DFT results

trigonal InGeTe₃ (space group P3̄1m) by G₀W₀@r2SCAN => one-shot GW band gap 0.88 eV
La2Ni2Ge (space group Immm), compare: mixture by RPBE => volume V from the Hammer–Hansen–Nørskov functional (RPBE) 21.18 Å³/atom, RPBE enthalpy of formation ΔH_f at 0 K -0.533 eV atom⁻¹